compound  space group  case  functional  lattice constant c [Å]  density [g/cm^3]  avg. NN distance rNN [Å]  minimum first-shell coordination distance d_min of S [Å]  longest S bond length in the first coordination shell [Å]  strain along the (10-10) plane normal [%]
Sn4S7Se  R3m  -2.4% biaxial strain in the (10-10) plane  DFT-LDA  17.30  4.871  2.547  2.529  2.580  1.525